β-Ga₂O₃, (C_O + Si_Ga) complex, -1 charge state, O site with CN = 4 and Ga site with CN = 4, Cs symmetry; DFT-r2SCAN; average distance between the defect Si atom and 3 neighboring O atoms: 1.690 Å; C–Si bond length at the defect: 1.763 Å; total spin moment m_spin: 0 μ_B